First-principles data

- TiMnSn [P63/mmc]: DFT-r2SCAN formation energy per atom -0.29 eV per atom
- SrNF [C2/m]: DFT-r2SCAN formation energy per atom -2.42 eV per atom
- CeBr2Cl [P21/m]: r²SCAN+U formation energy per atom -2.41 eV per atom
- Ru₂TaSi [No. 139]: DFT-r2SCAN formation energy per atom -0.56 eV per atom
- Ca2MgPd3Ge4 [P-4m2]: DFT-r2SCAN formation energy per atom -0.63 eV per atom
- BiH4Cl [P21/m]: r²SCAN+rVV10 formation energy per atom -0.22 eV per atom
- LaPtGe₂ [No. 71]: DFT-r2SCAN formation energy per atom -0.99 eV per atom
- Ba₂MgPuO₆ [No. 225]: r²SCAN+U formation energy per atom -3.05 eV per atom; vs lab value: formation enthalpy = -2995.8 kJ/mol (single crystal, 298.15 K)
- CoIr₈ [No. 139]: DFT-r2SCAN formation energy per atom 0.03 eV per atom
- Au₂Ge [No. 12]: DFT-r2SCAN formation energy per atom 0.12 eV per atom
- Ba₂AlGeP [No. 11]: r²SCAN+rVV10 formation energy per atom -0.87 eV per atom
- K3NdAc2Te6 [C2/m]: r²SCAN+rVV10 formation energy per atom -1.73 eV per atom
- Y₄GeP₃ [No. 221]: DFT-r2SCAN formation energy per atom -1.57 eV per atom
- Cs2AgAuH6 [I4/mmm]: DFT-r2SCAN formation energy per atom -0.18 eV per atom
- YAu₂Sb [No. 139]: DFT-r2SCAN formation energy per atom -0.66 eV per atom
- Sr2AuGa [P21/m]: DFT-r2SCAN formation energy per atom -0.61 eV per atom
- KNaPuBr₆ [No. 163]: r²SCAN+rVV10 formation energy per atom -1.73 eV per atom
- K₂TlRh₃F₁₂ [No. 166]: DFT-r2SCAN formation energy per atom -2.12 eV per atom
- Ag₂ZrTi₂S₆ [No. 162]: DFT-r2SCAN formation energy per atom -1.25 eV per atom
- K₄CuNi₃F₁₂ [No. 229]: r²SCAN+U formation energy per atom -2.59 eV per atom
- Hf2Nb2Rh [I4/mmm]: DFT-r2SCAN formation energy per atom -0.40 eV per atom
- BaRhSn5 [P4/mmm]: DFT-r2SCAN formation energy per atom -0.36 eV per atom
- TaPt₁₂Sn₃ [No. 123]: DFT-r2SCAN formation energy per atom -0.48 eV per atom
- NiRu₄Al₅ [No. 123]: DFT-r2SCAN formation energy per atom -0.72 eV per atom